Al4N3P [Pm], under +1.5% of biaxial strain in the (001) plane (on the ordered crystal's own axes); WC; calculated gap between the highest occupied and lowest unoccupied levels 0.454 eV
SnSSe, As substituting for Se in a sheet, 14.3% As; HSE; calculated gap between the highest occupied and lowest unoccupied levels 0.000 eV
SiGe [Pmna], P_Ge, under -3% of biaxial strain in the (001) plane, 12.5% P; GGA-PBEsol; calculated gap between the highest occupied and lowest unoccupied levels 0.000 eV
alpha-lithium iodate, N_O, 16.7% N; HSE06@PBE; calculated gap between the highest occupied and lowest unoccupied levels 1.691 eV; total spin magnetic moment of the cell 1 Bohr magnetons; largest atomic spin magnetic moment 0.282 Bohr magnetons
Mo4S3Se5 [P3m1], neutral S interstitial, 36-atom cell; r²SCAN; calculated gap between the highest occupied and lowest unoccupied levels 0.056 eV
CdZn5O6 [P3m1], neutral O vacancy (site 1 of 6), 36-atom cell; optB88-vdW; calculated gap between the highest occupied and lowest unoccupied levels 0.881 eV
cobalt triantimonide skutterudite, neutral v_Sb, 32-atom cell; r²SCAN (remark: doubtful: the moment doesn't fit the electron count, so bands are partly filled on this k-mesh); calculated gap between the highest occupied and lowest unoccupied levels 0.000 eV
Y2Sc3InN6 [Cm], neutral In_i, 24-atom cell; GGA-PBEsol; calculated gap between the highest occupied and lowest unoccupied levels 0.000 eV
In5PAs4 [R3m], Ge substituting for As (site 1 of 4), 25% Ge; DFT-LDA; calculated gap between the highest occupied and lowest unoccupied levels 0.000 eV
CdInGaSe4 [I-4], Pb substituting for Ga, 1 in 5; r²SCANh; calculated gap between the highest occupied and lowest unoccupied levels 0.606 eV; largest atomic spin magnetic moment 0.132 Bohr magnetons
SnPtS4 [P2/m], As_S (next to 1 Pt and 2 Sn), under -2.25% of biaxial strain in the (001) plane ({10-10} on the underlying hexagonal axes), 25% As; r²SCAN+rVV10; calculated gap between the highest occupied and lowest unoccupied levels 0.000 eV
In5As2Sb3 [Cm], neutral v_In (site 5 of 5), 30-atom cell; r²SCAN+D3(BJ); calculated gap between the highest occupied and lowest unoccupied levels 0.000 eV
ZnIn6GeN8 [P3m1]; GGA-PBEsol; calculated gap between the highest occupied and lowest unoccupied levels 0.000 eV
Ba2PbHfO6 [P4/mmm], F_O (next to 1 Hf and 1 Pb), 1 in 24; WC; calculated gap between the highest occupied and lowest unoccupied levels 0.000 eV
InGa2AlSb4 [Pm], Pb substituting for In, 1 in 4; PW91; calculated gap between the highest occupied and lowest unoccupied levels 0.000 eV
InGa3Al2Sb6 [P3m1], neutral Sb vacancy (site 5 of 6), 36-atom cell; DFT-LDA; calculated gap between the highest occupied and lowest unoccupied levels 0.000 eV
Sc3In2AlN6 [P3m1], neutral In vacancy (site 2 of 2), 36-atom cell; HSE; calculated gap between the highest occupied and lowest unoccupied levels 0.885 eV; total spin magnetic moment of the cell 3 Bohr magnetons; largest atomic spin magnetic moment 0.618 Bohr magnetons
SnSi3 [P3m1], Ga_Sn, 1 in 9; GGA-PBEsol; calculated gap between the highest occupied and lowest unoccupied levels 0.000 eV
W4Se5Te3 [P3m1], I_Te (site 2 of 3), 16.7% I; DFT-LDA; calculated gap between the highest occupied and lowest unoccupied levels 0.000 eV
HfSn3S8 [Cm], Bi_Sn (site 3 of 3), 1 in 6; PBEsol0; calculated gap between the highest occupied and lowest unoccupied levels 0.000 eV
Ga4Al2SbAs5 [P3m1]; DFT-LDA; calculated gap between the highest occupied and lowest unoccupied levels 0.000 eV
Hg6SeTe5 [P3m1]; GGA-PBEsol; calculated gap between the highest occupied and lowest unoccupied levels 0.000 eV
bismuth arsenide [R3m]; HSE; calculated gap between the highest occupied and lowest unoccupied levels 0.025 eV
HfTiTe4, 2D form; r²SCAN+D3(BJ); calculated gap between the highest occupied and lowest unoccupied levels 0.000 eV
GeSi11 [C2], neutral v_Si (site 1 of 6), 36-atom cell; HSE (remark: doubtful: the moment doesn't fit the electron count, so bands are partly filled on this k-mesh); calculated gap between the highest occupied and lowest unoccupied levels 0.000 eV; total spin magnetic moment of the cell 1 Bohr magnetons; largest atomic spin magnetic moment 0.112 Bohr magnetons
CdZn3O4 [P3m1], Ga substituting for Zn (site 3 of 3), under +0.75% of biaxial strain in the (0001) plane, 16.7% Ga; HSE06+D3(BJ); calculated gap between the highest occupied and lowest unoccupied levels 0.000 eV
trigonal Te [P3121], neutral O interstitial, 27-atom cell; r²SCAN+D4; calculated gap between the highest occupied and lowest unoccupied levels 0.111 eV
SnSi4Ge5 [I-4m2], neutral Si interstitial, 30-atom cell; DFT-LDA; calculated gap between the highest occupied and lowest unoccupied levels 0.000 eV
Sn5SiGe6 [P3m1], Sb_Sn (site 4 of 5), 6.67% Sb; optB86b-vdW; calculated gap between the highest occupied and lowest unoccupied levels 0.000 eV
Bi3TeSe2 [P3m1], Cl substituting for Se (site 1 of 4), 25% Cl; r²SCAN+D3(BJ); calculated gap between the highest occupied and lowest unoccupied levels 0.000 eV
GaIn3PAs3 [Amm2], neutral As interstitial, 32-atom cell; DFT-LDA; calculated gap between the highest occupied and lowest unoccupied levels 0.000 eV
Ta2Nb4AsP5 [Cm], neutral P vacancy (site 2 of 5), 36-atom cell; r²SCAN; calculated gap between the highest occupied and lowest unoccupied levels 0.000 eV